Simulation summary

ordered Sc$_{0.125}$Al$_{0.875}$N (space group Cm), N-site Se, ordered compound, not a random alloy, Wyckoff site 2a, 4 × Al at d$_{avg}$ = 1.94 Å; r²SCAN; nearest-neighbour Se–Al distance, charge state +1: 2.30 Å; Se off-site displacement, q = +1: 0.09 Å; nearest-neighbour Se–Al distance, charge state 0: 2.33 Å; Se off-site displacement, q = 0: 0.12 Å